Ni$_{3}$SbSn$_{2}$ [Cmcm] | r2SCAN meta-GGA | energy of formation: -0.24 eV per atom
Cd$_{2}$Li$_{3}$NbO$_{6}$ [Fddd] | r2SCAN meta-GGA | energy of formation: -2.09 eV per atom
SrCu2Te2 [Pnma] | r2SCAN+rVV10 | energy of formation: -0.80 eV per atom
NaO$_{6}$SbSr$_{3}$ [C2/c] | r2SCAN meta-GGA | energy of formation: -2.47 eV per atom
titanium(IV) oxide-OI | r2SCAN meta-GGA | energy of formation: -3.27 eV per atom [experimental value: formation enthalpy = -941.8 kJ/mol (brookite, 298 K)]
RbKPbSnBr2Cl4 [P21/m] | r2SCAN+rVV10 | energy of formation: -1.61 eV per atom
C$_{2}$TiV [I4$_{1}$/amd] | r2SCAN meta-GGA | energy of formation: -0.76 eV per atom
GaO$_{8}$P$_{2}$RbSr [C222] | r2SCAN meta-GGA | energy of formation: -2.55 eV per atom